{"compound": "AgCl6NiRh", "space_group": "P-31m", "method": "r²SCAN+rVV10", "hole mass (harmonic mean over directions) [m_e]": 1.267, "largest spin moment on one atom [μB]": 1.557}
{"compound": "BaYLiS3", "space_group": "P21/m", "method": "B1WC", "theoretical smallest direct gap [eV]": 2.708}
{"compound": "In2Al3BN6", "space_group": "R3", "method": "PET-OMat-S (machine-learned potential)", "remark": "without LO-TO splitting", "highest zone-center phonon [cm-1]": 1048}
{"compound": "K3O4Sb", "space_group": "P-43n", "system": "(001) in-plane biaxial strain of -3%", "method": "GGA-PBEsol", "energy relative to the unstrained cell [meV/atom]": 9.743, "mean in-plane stress, positive in tension [GPa]": -2.515}